Computed values

When a Ga atom (with a share of the trapped electrons; neighbours O at 1.86, 1.87 and 2.00 Å; nearest metal In at 2.77 Å; 1.63 Å from the defect) at an O vacancy (charge 0; the missing O was bonded to 1 In and 1 Ga; nearest metals In at 1.6 Å, Ga at 1.6 Å, In at 3.2 Å, Zn at 3.6 Å and Ga at 3.8 Å) in underdense amorphous InGaZnO4 of density 4.75 g/cm³ is calculated with r²SCAN (remark: such values missed their lab check; a learned potential made the glass; the sign means little, as η is near 1), the ⁷¹Ga quadrupolar coupling constant C_Q is 17.6 MHz and the electric-field-gradient (EFG) asymmetry η is 0.95. When palladium incorporated on the hafnium sublattice in monoclinic HfO2 (space group P2_1/c, #14) (charge 0, atom: O with 1 Pd at 1.96 Å and 2 Hf at 2.07 to 2.10 Å, 2.0 Å from the defect) is calculated with PBEsol ΔSCF on r2SCAN geometries (remark: such values missed their lab check), the ΔE_B(O 1s) relative to the same site in the perfect lattice is 0.44 eV and the O 1s core-level binding energy shift relative to the average over O sites in the perfect crystal is 0.21 eV.